Simulation summary

Task: estimate the RPBE-D3//r²SCAN+rVV10 result for InMe3 adsorbed on α-cristobalite SiO2(101) with 4.9 F per nm² (coverage 0.61 per nm², intact) (remark: not checked against measurements).
Answer: adsorption energy (negative if bound) -0.37 eV